## the aqueous reaction SiF(SiH3)3 + S(O)2(OH)(OOH) → SiF(SiH3)2(OSiH3) + H2SO4, undissociated molecules at 1 mol/L in pure water, no explicit solvent
PBE0-D3(BJ)/SMD//B3LYP-D4 results
remark: checked against only a few measurements
Gibbs energy of reaction at 25 °C: -512.5 kJ/mol

## RuSi (Pm-3m), Os migration by the vacancy mechanism, on Ru's site, paired with a vacancy of Ru
DFT-r2SCAN results
Bader charge of Os (at the transition state): -1.32 e
magnetic moment of Os (at the transition state): 0 μB
relaxation volume (at the transition state): 3.6 Å³
shortest Os-Si distance (at the transition state): 2.32 Å

## bare (110) surface of rutile TiO2, band of the Mo-O stretch of O bonded to Mo and Ti (mixed with the symmetric Mo-O stretch of O bonded to Mo and two Ti; one mode per cell) at the reacting site after the step MoO2Cl2 → MoO2Cl* + Cl*, slab model with a cell area of 1.1 nm²
r²SCAN+rVV10 results
remark: the product may have lower forms
mean length of the stretching bonds: 1.816 Å
Cartesian force constant between the bond's two atoms (along the bond): 21.4 eV/Å²
share of the named motion in the band: 66 %

## h-boron nitride, O–Si defect pair (O_N–Si_B), at the measured lattice, charge -1, spin 1/2, about C1 symmetry, nucleus: N with 3 B at 1.42 to 1.52 Å, 3.12 Å from the atom with the most spin
r²SCAN on HSE06 geometries results
remark: this charge is never the stable one
quadrupole coupling eQVzz/h of ¹⁴N: -0.63 MHz
net spin on the atom (in its Voronoi cell): 0.029 electrons